When a C atom (in C2H5Ga; bonded to 3 H and C) of the adsorbed product of the step O-H* + O-GaEt2* → (O)2GaEt* + C2H6 (earlier: GaEt3 binds at O-H and loses Et as C2H6) on non-crystalline SiO<sub>2</sub> carrying 4.1 OH per nm² of surface (at a coverage of 0.69/nm²) is calculated with r²SCAN on r²SCAN+rVV10 geometries (remark: one small patch, and a learned potential made the glass; the surface is metastable, as it has a lower form; the product may have lower forms), the Bader charge of C (ground state) is 0.01 e, the Bader charge of C (with the core hole, counting its charge) is -1.09 e and the adsorbate's gain of Bader electrons with the core hole (which overstates the charge transfer) is 0.12.